Calculated properties

Compound, Symmetry, Case, Functional, Remark, Result
β-Ga2O3, -, "aluminum atom occupying a gallium lattice site adjacent to a calcium atom occupying a gallium lattice site (Al_Ga–Ca_Ga), charge 0, spin 1/2, on the Ga site with 6 O at a mean 2.00 Å and the Ga site with 6 O at a mean 2.00 Å, about C1 symmetry, nucleus: O with 1 Ga at 1.92 Å, 1 Al at 1.96 Å and 1 Ca at 2.32 Å, with the most spin", PBEsol on HSE06 geometries, -, isotropic part of the ¹⁷O hyperfine tensor -21.7 MHz; A_dip(¹⁷O) (A∥ = A_iso + 2A_dip) -75.3 MHz; ¹⁷O quadrupole coupling constant -6.95 MHz; site spin magnetisation (Voronoi-cell integration) 0.511 electrons
Ru(CO)3* fragmentation step giving Ru(CO)2* + CO* on a RuAl(110) slab with an Al/Ru mixed termination, -, -, optB88-vdW//rev-vdW-DF2, this method puts whole depositions too far uphill, reaction energy with each species adsorbed separately -0.30 eV
the reaction Ir(acac)3* → Ir(acac)2* + acac* on Ir(111) precovered with 3.7 CO per nm², -, "1.61 nm² cell, acac: acetylacetonate", harmonic transition-state theory on optB88-vdW//rev-vdW-DF2, "the same calculation in rev-vdW-DF2 missed its lab check on clean surfaces' barriers; any barrier to entering the layer is left out; DFT didn't follow the whole path; may be too fast, as any rise to the separated fragments isn't counted", "base-10 logarithm of the reaction probability per incident gas molecule at 300 °C, if not blocked by the layer -6.1"
"Hf(NMe2)4 adsorbed on GaN(0001), with three F for every four top Ga atoms", -, "coverage 0.95 per nm², intact", r²SCAN+rVV10, "partly dissociated, with a bond stretched by over 18%; the slab has an unscreened polarization field; a bond of the surface opens", shortest bond from adsorbate Hf to surface F 2.14 Å; shortest bond from adsorbate N to surface Ga 2.02 Å; maximum change in Hf–N bond length upon adsorption 0.378 Å; maximum change in C–N bond length upon adsorption 0.053 Å; maximum change in C–H bond length upon adsorption -0.010 Å
"initially bare Si(100), with buckled dimers (p(2×2)), after adding 13.5 F per nm²", -, "one impact of a neutral 25 eV Xe atom, incident along the normal, on a line that passes 0.72 Å from F 1.0 Å above the top and 1.81 Å from Si 0.2 Å below the top, slab at 0 K, at the moment of the greatest force on the projectile", PBEsol on r²SCAN geometries, "not checked against measurements; one trajectory, not a mean", potential energy V (zero for the slab at rest with the projectile far away) 5.03 eV
wurtzite AlN, -, "boron atom occupying an aluminum lattice site adjacent to a nitrogen interstitial (B_Al–N_i), charge +1, spin 1, about Cs symmetry, nucleus: N with 1 B at 1.61 Å and 3 Al at 1.90 to 1.96 Å, 2.45 Å from the atom with the most spin, mean of 2 alike", HSE06 hybrid DFT, the ground state is unsure, ¹⁴N Fermi contact hyperfine constant 4.80 MHz; dipolar hyperfine coupling T of ¹⁴N (A∥ = A_iso + 2T) 1.23 MHz; ¹⁴N nuclear quadrupole coupling constant 1.41 MHz; η 0.10; site spin magnetisation (Voronoi-cell integration) 0.041 electrons; N_s↑ − N_s↓ in the atom's PAW sphere 0.004 electrons
Mo, #229, "random distribution of Sn on the Mo sublattice, 6.0 per 100 lattice sites", DFT (PBEsol), -, density of states at the Fermi level 0.57 states/(eV atom)
bixbyite In2O3, -, "aluminum atom occupying an indium lattice site adjacent to a magnesium atom occupying an indium lattice site (Al_In–Mg_In), charge 0, spin 1/2, on the In site with 6 O at a mean 2.18 Å and the In site with 6 O at a mean 2.19 Å, about C1 symmetry, nucleus: O with 1 Al at 1.93 Å, 2 In at 2.25 to 2.26 Å and 1 Mg at 2.28 Å, 2.54 Å from the atom with the most spin", HSE06 hybrid DFT, "a lower, rearranged state exists", net p-electron spin within the atom's projector augmented-wave sphere 0.126 electrons
NH4⁺-assisted cleavage by F⁻ of the Si–O bond in a Si(OSiH3)(OH)2-OH cluster representing SiO2 in water, -, "3 further explicit waters, etchant at 1 mol/L, its parts already together, associative path", LC-ωPBE-D3(BJ)/SMD//B3LYP-D4, this method missed its lab check, "overall free-energy barrier ΔG‡ (25 °C, largest climb from the reactants or any earlier minimum) 62.0 kJ/mol; log10 of the reaction rate per bond in 1/s from the Eyring equation at 25 °C with the preassociated etchant complex at 1 M 1.9"
HfO2/SiO2 on (001) Si0.5Ge0.5 coherently strained to silicon, -, O atom (bonded to 2 Si at 1.63 to 1.66 Å with an angle of 142°; 3.4 Å from the defect's centre; 1.0 Å into the amorphous SiO2 from the Si0.5Ge0.5/SiO2 interface at the channel's upper face) at a Si dangling bond (backed by two Si and one Ge) (charge 0; spin moment 1 μB; 0.6 Å into the Si0.5Ge0.5 from the Si0.5Ge0.5/SiO2 interface at the channel's upper face) in a stack, r²SCAN ΔSCF on HSE06 geometries, atoms' shifts narrowly missed their lab check; one small model of the interface; the alloy is an ordered stand-in; the mean of any spin-split line, O 1s core-level shift relative to the same atom in the defect-free structure -0.05 eV
bare Al(111), -, "C atom (in C6H7; bonded to 3 C, and to Al of the surface) of reacted Pt(MeCp)Me3 (split into C3H9Pt (on Al) and C6H7 (on Al)), coverage 0.91 per nm²", r²SCAN on r²SCAN+rVV10 geometries, "other products may be lower; a charge-transfer final state, so the main line may lie higher", atoms-in-molecules (AIM) charge on C with the core vacancy present and its charge counted -1.30 e; Bader electron gain ΔN of the adsorbate in response to core ionization (overestimates the transferred charge) 0.60
gaseous Fe(CO)3(PF3), -, name: tricarbonyl(trifluorophosphine)iron, ωB97M-V//ωB97X-D3(BJ), "the singlet is spin-contaminated, so the true gap is probably about twice this; a ground state's spin is unsure", ΔE(triplet → singlet) excluding zero-point energy 0.38 eV
cyclo[CCH(O)CH2CH2CCHCHCH]* on Rh(100), -, -, rev-vdW-DF2, -, shortest O–Rh bond length between adsorbate and surface 2.10 Å; shortest C–Rh bond length between adsorbate and surface 1.98 Å; oxygen–carbon bond length in the adsorbate 1.44 Å; d_max(C-C) within the adsorbate 1.55 Å
ligand redistribution ScH2Br(g) + BH3(g) → ScH3(g) + BH2Br(g), -, -, collision-limit rate theory on CCSD(T)//ωB97X-D3(BJ), "not checked against measurements; no saddle was found, and the real rate may be far lower; the pair may be trapped as a complex", log10 of an upper bound on the high-pressure-limit rate coefficient in cm³ molecule⁻¹ s⁻¹ at 100 °C -30.1; log10 of an upper bound on the high-pressure-limit rate coefficient in cm³ molecule⁻¹ s⁻¹ at 200 °C -25.7; log10 of an upper bound on the high-pressure-limit rate coefficient in cm³ molecule⁻¹ s⁻¹ at 300 °C -22.8; log10 of an upper bound on the high-pressure-limit rate coefficient in cm³ molecule⁻¹ s⁻¹ at 400 °C -20.8
an extra In atom in amorphous La2O3, -, "charge +1, mean over cells", r2SCAN meta-GGA, a learned potential made the glass, Bader charge of In at the transition state of migration 0.68 e; total magnetic moment at the transition state of migration 0.0 μ_B; closest-atom distance from In in the transition-state configuration for migration 2.12 Å; deformation energy of the glass at the diffusion transition state 1.14 eV
amorphous In-Ga-Zn oxide (In:Ga:Zn = 1:4:1), -, "O atom (bonded to 3 Ga; to 1 In and 2 Ga without the defect; 2.40 Å from the defect) at an O vacancy holding two H (charge 0; as two H on metals; the missing O was bonded to 1 In, 1 Ga and 1 Zn; nearest metals Ga at 1.7 Å, Zn at 2.1 Å, In at 2.3 Å, Ga at 3.3 Å and Ga at 3.7 Å)", LAK on r²SCAN geometries, such values missed their lab check; a learned potential made the glass, ¹⁷O quadrupole coupling C_Q (eQV_zz/h) 6.83 MHz
V_O+H complex in a-InGeO with In:Ge = 5:1, -, "mean over sites, Fermi level at the conduction band minimum, against ½O2 and ½H2", HSE06 (relaxed in HSE06), a learned potential made the glass; not checked against measurements, formation energy in charge state +1 2.76 eV
HfZrO4, Pc, "Mn on Hf's site, polar orthorhombic phase, Hf and Zr in alternate (001) planes, charge 0, spin 3/2, about C1 symmetry, nucleus: Mn with 6 O at 1.85 to 2.06 Å, part of the defect and with the most spin", r²SCAN on HSE06 geometries, "transition-metal guests' couplings missed their lab check; the orbital term is left out, and may be large", isotropic ⁵⁵Mn HFC a_iso -109 MHz; ⁵⁵Mn dipolar HFC constant (A∥ − A_iso)/2 5.67 MHz
tetragonal GeO2, -, "gold atom occupying a germanium lattice site (Au_Ge), charge -1, spin 1, about D2h symmetry, nucleus: Ge with 6 O at 1.82 to 1.94 Å, 2.92 Å from the atom with the most spin, mean of 2 alike", HSE06 hybrid DFT, the isotropic part lacks core polarization, germanium-73 hyperfine tensor eigenvalue closest to zero 4.43 MHz; ⁷³Ge principal hyperfine coupling constant of intermediate magnitude 4.61 MHz; ⁷³Ge A-tensor eigenvalue of largest magnitude 4.72 MHz
amorphous In-Zn oxide (In:Zn = 2:1), -, "O atom (of a hydroxyl; neighbours In at 2.21 Å (which has 6 O), In at 2.30 Å (5 O), In at 2.37 Å (6 O); H at 0.970 Å; 0.97 Å from the defect) at interstitial H (charge +1; as a hydroxyl; nearest metals In at 2.6 Å, In at 2.6 Å, In at 2.9 Å, In at 3.4 Å and In at 3.5 Å)", r²SCAN ΔSCF, "a learned potential made the glass; without the cell's charged background, about 0.2 eV higher per unit of positive charge", core-electron binding energy shift ΔCEBE of O 1s from the O mean in the defect-free film 1.86 eV
"hydroxylated α-Al2O3(0001), with 15.3 bridging OH per nm²", -, "Cl atom (in ClTi; bonded to Ti) of the adsorbed product of the step O-H* + (O)2TiCl2* → (O)3TiCl* + HCl (earlier: TiCl4 binds at O-H and loses Cl as HCl, then the grafted group loses Cl as HCl to another O-H), coverage 0.73 per nm²", HSE06 ΔSCF on r²SCAN+rVV10 geometries, "its lab check passed, but had no case like this; the product may have lower forms", "Cl 2p3/2 BE (vs. E_vac of the adsorbate-free surface, one-point calibration to experiment) 203.00 eV"
alpha-quartz SiO2, P3221, "As on Si's site next to S on O's site, charge 0, spin 1/2, about C1 symmetry, nucleus: As with 3 O at 1.75 to 1.79 Å and 1 S at 2.34 Å, part of the defect, 2.34 Å from the atom with the most spin", PBEsol on HSE06 geometries, the isotropic part lacks core polarization; in a test radical the isotropic part was over 25% off the all-electron value, "A_iso(⁷⁵As) 3256 MHz; b(⁷⁵As) (anisotropic hf term, A∥ = a + 2b) 48.4 MHz"
amorphous Ta3N5, -, "reaction Ta-N + H2 → Ta-H + H-N of one molecule with one Ta-N bond, mean over 3 typical bonds", rev-vdW-DF2 on r²SCAN+rVV10 geometries, "barely checked against measurements; a learned potential made the glass; probably about 0.2 eV too low, to judge by coupled cluster on molecules; the search is unsure in glasses with a metal; many such bonds gave no path; at some sites the attacked bond doesn't fully break", energy of the transition state with respect to the separated reactants (free molecule and glass) 1.87 eV
"shorted FeCAP made of (001)-oriented Pca21 Hf0.5Zr0.5O2 and (111)-oriented, titanium-terminated TiN electrodes", -, "8 cation planes thick, ordered alloy, rock-salt TiN strained to fit the film, single domain, polarization counted from cubic fluorite, with Ga in place of all the outermost cations and 1/2 O removed for each outermost cation at its top interface, polarized toward the top interface, at the interface that the polarization points toward", r²SCAN+rVV10, not checked against measurements; an interface reacted, areal density of contacts between oxygen in the film and titanium in the electrode 11.4 per nm²; smallest interatomic separation between film-side O and electrode-side Ti 1.97 Å; mean contact distance d(O_film–Ti_electrode) 2.01 Å; areal density of contacts between gallium in the film and titanium in the electrode 22.7 per nm²; smallest interatomic separation between film-side Ga and electrode-side Ti 2.59 Å; mean contact distance d(Ga_film–Ti_electrode) 2.94 Å